Calculated properties

DFT-r2SCAN predicts that ScNiZn₄ [#12] has a distance between the nearest nickel and zinc atoms of 2.44 Å and a distance between the nearest scandium and nickel atoms of 2.63 Å.

r²SCAN+rVV10 predicts that Cs4(SH)2Se [I4/mmm] has a magnitude of the H quadrupole coupling constant of 0.130 MHz, a highest nuclear quadrupole resonance frequency of hydrogen of 0.097 MHz, a main component Vzz of the EFG tensor at Se of 0.28 ×10²¹ V/m², an asymmetry parameter η of the Se EFG tensor of 0.00, a main component Vzz of the EFG tensor at S of 17.8 ×10²¹ V/m² and an asymmetry parameter η of the S EFG tensor of 0.00.